Computed values

Compound; Space group; System; Functional; Remark; Result
Sc2BiS; C2/m, #12; -; DFT-HSE06; -; average DOS within approximately ±0.4 eV of the Fermi level 0.393 states/eV per atom
Lu2PdPtP2; Cm, #8; -; DFT-r2SCAN; -; "average DOS within approximately ±0.4 eV of the Fermi level 0.340 states/eV per atom; highest Γ-point phonon frequency of the simulation cell 380.8 cm⁻¹; LuPtP–LuPdP mixing energy (P-6m2 endmembers as reference) 0.251 meV/atom"
ordered In1.5Al0.5P; Ibam, #72; keeping the Na3AlP2 lattice; r²SCAN+SOC; -; average DOS within approximately ±0.4 eV of the Fermi level 0.347 states/eV per atom
VCr7; Pm-3, #200; -; r²SCAN+rVV10; -; "average DOS within approximately ±0.4 eV of the Fermi level 0.779 states/eV per atom; mixing energy relative to Cr and V in the Pm-3n structure 9.229 meV/atom"
Pb3CdSn2Te6; Amm2; -; WC; -; average DOS within approximately ±0.4 eV of the Fermi level 0.141 states/eV per atom
HfCu4Zn; F-43m, #216; -; DFT-r2SCAN; -; average DOS within approximately ±0.4 eV of the Fermi level 0.246 states/eV per atom
SbSO; I4/mmm, #139; -; DFT-r2SCAN; -; "average DOS within approximately ±0.4 eV of the Fermi level 0.088 states/eV per atom; highest Γ-point phonon frequency of the simulation cell 522.9 cm⁻¹"
Mg2CdSc6In3; C2/m; -; SOGGA11; -; average DOS within approximately ±0.4 eV of the Fermi level 0.924 states/eV per atom
ScCoIr2B2; Cccm; +2% biaxial strain in the (010) plane; DFT-r2SCAN; -; "average DOS within approximately ±0.4 eV of the Fermi level 0.422 states/eV per atom; strain energy Es 13.10 meV/atom; average in-plane stress (σxx + σyy)/2 (tensile > 0) 8.537 GPa"
SrPdSb; Cmcm, #63; -; r²SCAN+rVV10; doubtful; average DOS within approximately ±0.4 eV of the Fermi level 0.625 states/eV per atom
CuInGe2O6; R3, #146; -; r²SCAN+rVV10; -; average DOS within approximately ±0.4 eV of the Fermi level 0.645 states/eV per atom
HfCoV2Ge2; I4mm, #107; -; DFT (LDA); -; average DOS within approximately ±0.4 eV of the Fermi level 0.935 states/eV per atom
MoV4; P-1, #2; -; r²SCAN+SOC; -; average DOS within approximately ±0.4 eV of the Fermi level 1.289 states/eV per atom
Mo2Ru2CoIrSi6; Fmm2; +2.4% shear strain between [010] and [001]; DFT-PBEsol; -; "average DOS within approximately ±0.4 eV of the Fermi level 0.447 states/eV per atom; strain energy Es 0.899 meV/atom; stress in shear 0.871 GPa"
LiAg2Cu2; Cmcm, #63; -; r²SCAN+SOC; -; average DOS within approximately ±0.4 eV of the Fermi level 0.259 states/eV per atom
ordered TiS1.25Te0.75; P3m1, #156; +2.4% strain applied along the [11-20] axis; r²SCAN+D3(BJ)-ATM; -; "average DOS within approximately ±0.4 eV of the Fermi level 0.479 states/eV per atom; strain energy Es 3.603 meV/atom; uniaxial stress σ (positive in tension) 2.276 GPa"